DFT results

| Crystal | Space group | Case | Theory | Remark | Result |
|---|---|---|---|---|---|
| Cs2O2Pd | Immm | - | r²SCAN | - | bulk modulus 57 GPa |
| LiS2Sm | R-3m | - | PBEsol+U | - | net moment 1.26 μB/atom |
| Mg2SnZnO4 | P2/m | - | SCAN | - | volume 11.3 Å³/atom |
| InB3N4 | Amm2 | +1.5% biaxial strain in the (010) plane, other dimensions held | TPSS | - | mean electron mass 0.27 m_e |
| MgFe2B2 | I4/mmm | - | HSE06 | not the ground state | calculated band gap 0.00 eV |
| Al3Ge2Mn3Si | Amm2 | - | PBEsol | - | volume 12.5 Å³/atom |
| Au2Cu2In3 | C2/m | - | optPBE-vdW | doubtful: it includes the strain energy of another functional's geometry | energy of formation 0.00 eV/atom |
| CoCuRuTi | Pmmm | - | BLYP | - | density of states within about 0.2 eV of the Fermi level 0.854 states/eV per atom; mean Fermi velocity 3.098 10⁵ m/s; spin polarisation near the Fermi level -32.78 %; largest spin moment on one atom 1.038 μB |
| AlO4Os | P2_1/c | - | r²SCAN | - | volume 9.9 Å³/atom |
| CaN2Si | I-42d | - | SCAN+rVV10 | - | mean electron mass 1.33 m_e |
| C8H18N2O4 | C2/m | 6 GPa | HSE12 | - | calculated band gap 6.84 eV |
| C3Ge2Si4Sn | Imm2 | (100) biaxial strain, ε = +1% | r²SCAN | - | density of states within about 0.2 eV of the Fermi level 0.146 states/eV per atom |
| F6NaRh | R-3 | - | SevenNet-l3i5 (machine-learned potential) | - | volume 15.6 Å³/atom |
| Nb3O10V | P1 | (001) biaxial strain, ε = +1.6% | PBEsol | - | energy relative to the unstrained cell 3.401 meV/atom; mean in-plane stress, positive in tension 3.098 GPa |
| S6TiZr2 | P-31m | - | LDA | - | volume 19.8 Å³/atom |
| TaTi2S2Se4 | Cm | - | PET-OMat-S (machine-learned potential) | doubtful: it includes the strain energy of another functional's geometry | energy of formation -1.08 eV/atom |